Within r2SCAN with spin–orbit coupling, holes in Na2Pt(OH)6 (space group P-3) (remark: The holes are so heavy that they may hop rather than move in bands, which the calculation assumes) is found to have a Seebeck coefficient at 600 K (doping 1e+18 per cm³) of 831 μV/K, a Seebeck coefficient at 600 K (doping 1e+19 per cm³) of 633 μV/K, a Seebeck coefficient at 600 K (doping 1e+20 per cm³) of 434 μV/K and a Seebeck coefficient at 600 K (doping 1e+21 per cm³) of 232 μV/K.
K2TcF6 (space group P-3m1) was studied in r2SCAN and HSE06, where its highest polar longitudinal frequency equals 638 cm-1.
Within DFT (r2SCAN), Ag$_3$HfF$_7$ (space group #8) is found to have a highest phonon frequency of 559 cm-1 and a highest longitudinal phonon frequency at gamma of 559 cm-1.
Within r2SCAN+rVV10 and r2SCAN, C$_4$H$_6$O$_7$Sr (space group #4) is found to have an electron Frohlich coupling of 10.4, a hole Frohlich coupling of 8.56 and a mean longitudinal polar phonon of 47 meV.
SrLaCoO$_4$ (space group #107) was studied in r2SCAN+U, where its mean phonon frequency (Sr) equals 156 cm-1, its mean phonon frequency (La) equals 143 cm-1, its mean phonon frequency (Co) equals 320 cm-1 and its mean phonon frequency (O) equals 391 cm-1.
CaCuO$_2$ (space group #63) (300 K) was studied in DFT (r2SCAN), where its lattice thermal conductivity equals 7.4 W/(m K), its isotopically pure lattice thermal conductivity equals 7.5 W/(m K), its lattice thermal conductivity in 100 nm grains equals 5.4 W/(m K), its lattice thermal diffusivity equals 2.7 mm²/s, its isochoric heat capacity equals 2.73 MJ/(m³ K) and its heat capacity weighted anharmonic linewidth percent of frequency equals 2.9.
Sr3Bi2 (space group R-3) (at 600 K) was studied in r2SCAN+rVV10, where its cubic forces at classical thermal displacements percent of harmonic equals 27, its four phonon percent of heat carrying phonons scattering equals 10 and its tunnelling percent of conductivity equals 24.
Conduction electrons in AlNbO$_4$ (space group #12) was studied in HSE06 with spin–orbit coupling, where its highest power factor over relaxation time (300 K) equals 8.0 ×10¹⁰ W/(m K² s), its highest power factor over relaxation time (600 K) equals 18 ×10¹⁰ W/(m K² s) and its highest power factor over relaxation time (900 K) equals 25 ×10¹⁰ W/(m K² s).
pyrite-type PbO$_2$ (300 K) was studied in DFT (r2SCAN), where its median free path (heat carriers) equals 8.4 nm, its median speed (heat carriers) equals 2.1 km/s and its median lifetime (heat carriers) equals 4.6 ps.
Within DFT (r2SCAN), LaAuOS (space group Cmme) is found to have a nearest neighbours (Au–S) of 2.37 Å and a nearest neighbours (La–O) of 2.40 Å.
Mg$_3$Al$_2$N$_4$ (space group #15) was studied in DFT (r2SCAN), where its mean phonon frequency (Mg) equals 306 cm-1, its mean phonon frequency (Al) equals 448 cm-1 and its mean phonon frequency (N) equals 530 cm-1.
CrZrTaO$_6$ (space group #102) (600 K) was studied in r2SCAN+U, where its median free path (heat carriers) equals 21 nm, its median speed (heat carriers) equals 3.4 km/s and its median lifetime (heat carriers) equals 3.9 ps.